Computed values

At the MACE-MPA-0 (machine-learned potential) level, NiAl5 [R-3c] shows an elastic constant C44 of 16.40 GPa.

According to PET-OMat-S (machine-learned potential), MoWCo4 [P-6m2] has an elastic constant C44 of 92.74 GPa, a Hill-averaged Poisson ratio of 0.284, an isotropic aggregate V_P of 5.462 km s⁻¹, a speed of sound (shear waves, polycrystal) of 2.999 km s⁻¹ and a Θ_D (elastic) of 434.6 K.

At the SevenNet-0 (machine-learned potential) level, Cu2GaScO4 [P-3m1] shows an elastic constant C44 of 15.74 GPa.

At the MACE-MPA-0 (machine-learned potential) level, ScFe5 [P6/mmm] shows an elastic constant C44 of 80.62 GPa, a Hill-averaged Poisson ratio of 0.236, an isotropic aggregate V_P of 5.906 km s⁻¹, a speed of sound (shear waves, polycrystal) of 3.472 km s⁻¹ and a Θ_D (elastic) of 480.1 K.

At the DFT-r2SCAN level, Ir4SiGe3 [R3] shows an elastic constant C44 of 71.66 GPa, a Hill-averaged Poisson ratio of 0.370, an isotropic aggregate V_P of 4.632 km s⁻¹, a speed of sound (shear waves, polycrystal) of 2.103 km s⁻¹ and a Θ_D (elastic) of 291.4 K.

According to PET-OMat-S (machine-learned potential), HfTaSi2 [R-3m] has an elastic constant C44 of 106.9 GPa, a Hill-averaged Poisson ratio of 0.363, an isotropic aggregate V_P of 4.577 km s⁻¹, a speed of sound (shear waves, polycrystal) of 2.124 km s⁻¹ and a Θ_D (elastic) of 271.6 K.

At the MACE-MPA-0 (machine-learned potential) level, Pb2HgGa2O6 [R-3m] shows an elastic constant C44 of 2.84 GPa.

At the PET-OMAD-S (machine-learned potential) level, Al3AsSb2 [I-4m2] shows an elastic constant C44 of 38.95 GPa, a Hill-averaged Poisson ratio of 0.267, a theoretical Vickers hardness (H_v, empirical model) of 4.523 GPa, an isotropic aggregate V_P of 4.795 km s⁻¹, a speed of sound (shear waves, polycrystal) of 2.702 km s⁻¹ and a Θ_D (elastic) of 298.5 K.

At the PET-OMat-S (machine-learned potential) level, CaSnO2 [P4mm] shows an elastic constant C44 of 1.14 GPa.

At the PET-OMat-S (machine-learned potential) level, AgCo2 [P-3m1] shows an elastic constant C44 of 42.43 GPa, a Hill-averaged Poisson ratio of 0.324, an isotropic aggregate V_P of 4.805 km s⁻¹, a speed of sound (shear waves, polycrystal) of 2.455 km s⁻¹ and a Θ_D (elastic) of 345.7 K.

According to PET-OMat-S (machine-learned potential), CaBi2Pb [P4/mmm] (fixed LaBi2Pb cell) has an elastic constant C44 of 14.14 GPa, a Hill-averaged Poisson ratio of 0.390, an isotropic aggregate V_P of 2.367 km s⁻¹, a speed of sound (shear waves, polycrystal) of 1.006 km s⁻¹ and a Θ_D (elastic) of 107.3 K.

According to MACE-MPA-0 (machine-learned potential), Mg6CdS7 [R-3m] has an elastic constant C44 of 39.28 GPa.